## α-Sr2Cu(BO3)2(21-1) surface, top layer O (out of BO2), then O (out of BO), B (out of BO), BO (out of BO2) and Sr2O2, from the bulk band edges
hybrid DFT (HSE06) results
ionization potential: 5.67 eV

## BaPr2MnS5(101) surface [I4/mcm], top layer Pr, then S, from the bulk band edges
DFT (r2SCAN) results
remark: 4f levels left out
ionization potential: 4.17 eV

## CaMnSi2O6(110) surface [C2/c], top layer O, then Mn, from the bulk band edges
r2SCAN+U results
ionization potential: 5.91 eV

## Zn2Sn2SbP3 [C2], (001) surface, ending in half a plane of Sb over Zn, from the bulk band edges
r2SCAN+rVV10 results
ionization potential: 4.50 eV